Simulation summary

surface reaction Si<sub>3</sub>H<sub>8</sub>* ⟶ SiH<sub>3</sub>SiH<sub>2</sub>SiH<sub>2</sub>* + H* over Si-terminated MnP-type RhSi (011) (b < a < c) bearing 12.6 Si per nm² of precoverage, slab area 1.58 × 10⁻¹⁴ cm² per cell
functional: harmonic transition-state theory on optB88-vdW//rev-vdW-DF2
remark: the same calculation in rev-vdW-DF2 missed its lab check on clean surfaces' barriers; the search may have missed a lower arrangement of the layer
log₁₀ of the forward rate constant k<sub>f</sub> (s⁻¹) at 200 °C: 8.3
log₁₀ of the forward rate constant k<sub>f</sub> (s⁻¹) at 300 °C: 8.9
log₁₀ of the forward rate constant k<sub>f</sub> (s⁻¹) at 400 °C: 9.3
common logarithm of the rate constant of the back reaction in s⁻¹ per site, at 300 °C and unit coverages: 3.3
log10 of the reactive sticking probability at 300 °C: -1.8

decomposition of surface-bound MoO<sub>2</sub>Br<sub>2</sub> to surface-bound MoO<sub>2</sub>Br and Br on Mo(321) with 7.2 coadsorbed CH<sub>3</sub> per nm², slab area 1.11 × 10⁻¹⁴ cm² per cell
functional: harmonic transition-state theory on optB88-vdW//rev-vdW-DF2
remark: the same calculation in rev-vdW-DF2 missed its lab check on clean surfaces' barriers; the layer rearranges into a higher form than its reference, and a lower one may exist; the search may have missed a lower arrangement of the layer; may be too fast, as any rise to the separated fragments isn't counted; further bonds break past the saddle
log₁₀ of the forward rate constant k<sub>f</sub> (s⁻¹) at 200 °C: 6.0
log₁₀ of the forward rate constant k<sub>f</sub> (s⁻¹) at 300 °C: 7.2
log₁₀ of the forward rate constant k<sub>f</sub> (s⁻¹) at 400 °C: 8.1
log10(reaction probability per collision from the gas) at 300 °C, site blocking by the layer ignored: 0.0